According to BEEF-vdW, ordered Cd0.25Mg0.75O [No. 65] has a lowest optical phonon frequency at Γ (imaginary shown as negative) of 146.8 1/cm.

According to PBEsol, bronze-phase TiO2 ([001], [010] shear strain component = +1.5%) has a lowest optical phonon frequency at Γ (imaginary shown as negative) of 120.1 1/cm, a relative permittivity ε_r (electronic contribution, averaged over directions) of 6.076 and a zero-frequency electronic refractive index (directional average) of 2.465. As measured, unstrained TiO2 (anatase, I41/amd) has a refractive index of 2.52 (powder, pigment). As measured, unstrained TiO2 (rutile, P42/mnm) has an electronic permittivity of 7 (single crystal, direction not clearly stated).